DFT results

Formula & Case & Theory & Remark & Result \\
\hline
H/Ge(001)-(2×1), H-covered everywhere but the reaction site & reaction SiH3Cl(g) → SiH3* + Cl* (dissociative adsorption) at the two atoms of one dimer (bare Ge and bare Ge), surface cell area 2.56 nm² & r2SCAN+rVV10 & - & TS distance between the Si and Ge atoms that become bonded 2.82 Å; TS distance between the Cl and Ge atoms that become bonded 2.44 Å; transition-state interatomic distance of the Si–Cl bond broken in the reaction 2.30 Å; lower bound on the imaginary mode frequency at the first-order saddle point 158 cm^-1 \\
H/Si(001)-(2×1), H-covered everywhere but the reaction site & reaction SiH3CH3(g) → SiH3* + CH3* (dissociative adsorption; SiH3 goes to the Ge atom and CH3 to the Si atom) at the two atoms of one dimer (bare Si and bare Ge), surface cell area 2.36 nm² & r2SCAN+rVV10 & - & TS distance between the Si and Ge atoms that become bonded 3.12 Å; TS distance between the C and Si atoms that become bonded 2.14 Å; transition-state interatomic distance of the Si–C bond broken in the reaction 2.23 Å; lower bound on the imaginary mode frequency at the first-order saddle point 291 cm^-1 \\
Cl-terminated Si(100)-(2×1), one Cl per dimer atom & etch step (*Ge)2SiCl2 → the surface without it + SiCl2(g) (SiCl2 leaving; once the site has reacted with 1 Cl2; Ge in place of two of the site's Si neighbours), surface unit cell of 1.18 nm² & r2SCAN+rVV10 & includes the strain of a crowded layer & r‡(Si-Ge), shorter of two cleaved bonds 3.29 Å; Si–Ge distance at the saddle point, longer of two bonds broken by the reaction 4.20 Å; lower bound for the TS imaginary mode (magnitude) 37 cm^-1 \\
clean Si$_{0.75}$Ge$_{0.25}$(001)-(2×1) surface, pseudomorphically strained to Si (−1.0% strain) & reaction Si2H6(g) → Si2H5* + H* (dissociative adsorption) at the two atoms of one dimer (bare Ge and bare Ge), surface cell area 2.36 nm² & r2SCAN+rVV10 & one random arrangement of the alloy & TS distance between the Si and Ge atoms that become bonded 2.81 Å; TS distance between the H and Ge atoms that become bonded 1.69 Å; transition-state interatomic distance of the Si–H bond broken in the reaction 1.73 Å; lower bound on the imaginary mode frequency at the first-order saddle point 206 cm^-1 \\